First-principles data

r²SCAN+rVV10 predicts that Al1 Na3 P2 in Ibam has a maximum stress-optic constant C of 18.7 per TPa, a largest longitudinal-mode acousto-optic figure of merit of 5.40 10⁻¹⁵ s³/kg and a max. Brillouin FOM (n⁷p²/ρv) of 158.5 10⁻⁹ m² s/kg.